Computed values

| crystal | space group | method | result |
|---|---|---|---|
| half-Heusler ZrCoAs | - | PBE | lowest optical phonon frequency at Γ (imaginary shown as negative) 211.9 cm^-1; average electronic part of the relative permittivity 18.40; isotropically averaged refractive index n(λ → ∞) 4.290; Δn (n_e − n_o) 0.000 |
| NaAgBr2 | P3m1 | PET-MAD-S 1.6 (machine-learned potential) | lowest optical phonon frequency at Γ (imaginary shown as negative) 26.27 cm^-1 |